Simulation summary

scalar-relativistic r²SCAN predicts that a single gas-phase pair of neutral Ga and Hf atoms (for the lowest-energy unrestricted determinant found) has a net number of unpaired electrons at 1.4 Å of 1, a net number of unpaired electrons at 1.5 Å of 1, a net number of unpaired electrons at 1.6 Å of 1, a net number of unpaired electrons at 1.8 Å of 1 and a net number of unpaired electrons at 2.4 Å of 3.
rev-vdW-DF2 gives Si-substituted Al3Ta(110) (Al-terminated, one Al → Si, site depth 5.3 Å) (remark: this method missed its lab check on pure metals) a substitution energy of Si for Al relative to bulk Si and bulk Al of 0.23 eV.
DFT (PBEsol) predicts that L12 Al3Sc Σ5 (310)[001] STGB containing Mn substituted for Sc (areal solute density 0.95 atoms/nm²) (remark: not checked against measurements) has a segregation energy at the most favorable site relative to the corresponding bulk Al3Sc site, negative if segregating of -0.41 eV.
HISS gives (2H)_O in low-density a-InGaZnO4 (density 5.53 g/cm³) (mean of the values at the individual sites) (remark: a learned potential made the glass; not checked against measurements) a ΔE_fill per H from H2 gas, empty vacancy q = 0, filled vacancy q = 0, E_F at CBM (negative = energetically favourable) of 0.05 eV and a ΔE_fill per H from H2 gas, empty vacancy q = +2, filled vacancy q = 0, E_F at CBM (negative = energetically favourable) of -0.33 eV.